| crystal | space group | functional | result |
|---|---|---|---|
| half-Heusler TiPtSn | - | HSE06 + SOC | undoped thermopower S at 600 K with relaxation time inversely proportional to the DOS 66 uV/K; undoped thermopower S at 900 K with relaxation time inversely proportional to the DOS 78 uV/K |
| Ba2NiIr3O12 | C2/m, monoclinic | r2SCAN+U | modulus of the Ni atomic spin moment with SO coupling 0.14 μ_B; total spin magnetic moment with spin-orbit coupling 0.54 μB per formula unit |